an N dangling bond (backed by two Si) near the interface of Si3N4 on Si(001) (1.6 Å into the amorphous Si3N4 from interface 1, total charge +1, reaction: N-H + H in a bond of the channel → bare N + H2) was studied in r²SCAN (remark: one path at one site in one model; only H's modes are counted; not checked against measurements), where its zero-point correction to the forward barrier (with hydrogen) equals -0.134 eV, its zero-point correction to the forward barrier (with deuterium) equals -0.095 eV, its zero-point correction to the reverse barrier (with hydrogen) equals -0.047 eV, its zero-point correction to the reverse barrier (with deuterium) equals -0.033 eV, its zero-point correction to the reaction energy (with hydrogen) equals -0.087 eV and its zero-point correction to the reaction energy (with deuterium) equals -0.062 eV.
an O vacancy near the interface of amorphous Al2O3 on bixbyite In2O3(001) (2.5 Å into the bixbyite In2O3 from interface 2, total charge +1, reaction: H in the O vacancy → the vacancy + H on a nearby anion) was studied in r²SCAN (remark: one path at one site in one model; the products have a lower arrangement; only H's modes are counted; not checked against measurements), where its zero-point correction to the forward barrier (with hydrogen) equals -0.045 eV, its zero-point correction to the forward barrier (with deuterium) equals -0.032 eV, its zero-point correction to the reverse barrier (with hydrogen) equals -0.194 eV, its zero-point correction to the reverse barrier (with deuterium) equals -0.137 eV, its zero-point correction to the reaction energy (with hydrogen) equals 0.149 eV and its zero-point correction to the reaction energy (with deuterium) equals 0.105 eV.
a regular Hf-O bond near the interface of amorphous HfO2 on monolayer WSe2 (2.4 Å into the amorphous HfO2 from interface 1, total charge 0, reaction: Hf-O + H2O → Hf-OH + H-O) was studied in r2SCAN+rVV10 (remark: one path at one site in one model; the end is hardly a minimum; the products have a lower arrangement; only H's modes are counted, with one too many at the saddle; not checked against measurements), where its zero-point correction to the forward barrier (with hydrogen) equals -0.072 eV, its zero-point correction to the forward barrier (with deuterium) equals -0.051 eV, its zero-point correction to the reverse barrier (with hydrogen) equals -0.054 eV, its zero-point correction to the reverse barrier (with deuterium) equals -0.038 eV, its zero-point correction to the reaction energy (with hydrogen) equals -0.018 eV and its zero-point correction to the reaction energy (with deuterium) equals -0.012 eV.
a Si dangling bond (backed by two Si and one O) near the interface of HfO2/SiO2 on Si(001) (0.6 Å into the Si from interface 1, the upper (001) face of Si against SiO2, total charge 0, reaction: Si-H + NH3 → Si-NH2 + H2) was studied in r²SCAN (remark: one path at one site in one model; an end point may not be fully relaxed; only H's modes are counted; not checked against measurements), where its zero-point correction to the forward barrier (with hydrogen) equals -0.084 eV, its zero-point correction to the forward barrier (with deuterium) equals -0.059 eV, its zero-point correction to the reverse barrier (with hydrogen) equals 0.051 eV, its zero-point correction to the reverse barrier (with deuterium) equals 0.036 eV, its zero-point correction to the reaction energy (with hydrogen) equals -0.135 eV and its zero-point correction to the reaction energy (with deuterium) equals -0.095 eV.
Within r²SCAN, regular O atom near the a-HfO2/a-InGa3Zn2O8 interface (1.0 Å into the amorphous HfO2 from interface 1, total charge +1, reaction: O-H → H on another O, sought towards the channel's middle) (remark: one path at one site in one model; only H's modes are counted; not checked against measurements) is found to have a zero-point correction to the forward barrier (with hydrogen) of -0.143 eV, a zero-point correction to the forward barrier (with deuterium) of -0.101 eV, a zero-point correction to the reverse barrier (with hydrogen) of -0.152 eV, a zero-point correction to the reverse barrier (with deuterium) of -0.108 eV, a zero-point correction to the reaction energy (with hydrogen) of 0.010 eV and a zero-point correction to the reaction energy (with deuterium) of 0.007 eV.
Within r²SCAN, unsaturated Si bond on an Si atom bonded to one Ge, one O and one Si near the interface of HfO2/SiO2 on Si0.75Ge0.25(001) with the in-plane lattice constant of Si (0.6 Å into the Si0.75Ge0.25 from interface 1, the upper (001) face of Si0.75Ge0.25 against SiO2, total charge 0, reaction: Si-H + H2O → Si-OH + H2) (remark: one path at one site in one model; the products have a lower arrangement; only H's modes are counted, with one too many at the saddle; not checked against measurements) is found to have a zero-point correction to the forward barrier (with hydrogen) of -0.007 eV, a zero-point correction to the forward barrier (with deuterium) of -0.005 eV, a zero-point correction to the reverse barrier (with hydrogen) of 0.115 eV, a zero-point correction to the reverse barrier (with deuterium) of 0.081 eV, a zero-point correction to the reaction energy (with hydrogen) of -0.122 eV and a zero-point correction to the reaction energy (with deuterium) of -0.086 eV.
missing O atom near the interface of amorphous HfO2 with amorphous In3GaZn2O8 (6.0 Å into the amorphous HfO2 from interface 2, total charge +2, reaction: H in the O vacancy + H on a nearby anion → the vacancy + H2) was studied in r²SCAN (remark: one path at one site in one model; only H's modes are counted; not checked against measurements), where its zero-point correction to the forward barrier (with hydrogen) equals -0.154 eV, its zero-point correction to the forward barrier (with deuterium) equals -0.109 eV, its zero-point correction to the reverse barrier (with hydrogen) equals -0.044 eV, its zero-point correction to the reverse barrier (with deuterium) equals -0.031 eV, its zero-point correction to the reaction energy (with hydrogen) equals -0.110 eV and its zero-point correction to the reaction energy (with deuterium) equals -0.078 eV.
Within r²SCAN, ordinary Zn–O bond in the vicinity of the interface of amorphous HfO2 on amorphous InGaZn4O7 (0.2 Å into the amorphous HfO2 from interface 1, total charge 0, reaction: Zn-O + H2 → Zn-H + H-O) (remark: one path at one site in one model; an end point may not be fully relaxed; the reactants have a lower arrangement; only H's modes are counted; not checked against measurements) is found to have a zero-point correction to the forward barrier (with hydrogen) of -0.079 eV, a zero-point correction to the forward barrier (with deuterium) of -0.056 eV, a zero-point correction to the reverse barrier (with hydrogen) of -0.091 eV, a zero-point correction to the reverse barrier (with deuterium) of -0.064 eV, a zero-point correction to the reaction energy (with hydrogen) of 0.012 eV and a zero-point correction to the reaction energy (with deuterium) of 0.008 eV.